DFT results

According to PBEsol, NiZr (#11) has a mean distance from Zr to its 7 nearest neighbours of 2.684 Å.